compound  space group  case  method  hole mobility along the highest-mobility axis (full matrix elements) [cm² V⁻¹ s⁻¹]  p-type weighted mobility μ_p(m_d*/m_0)^(3/2) [cm² V⁻¹ s⁻¹]  hole momentum relaxation time [fs]  magnitude of the Seebeck coefficient at a hole concentration of 10¹⁸ cm⁻³ in that model [μV/K]  percentage of hole resistivity due to acoustic phonon scattering (rounded to the nearest 5%) [%]  hole DOS effective mass from the HSE06 band structure [m_e]
BN  F4̄3m  carriers: holes  PBEsol, with HSE06's band energies  360  870  150  570  75  1.79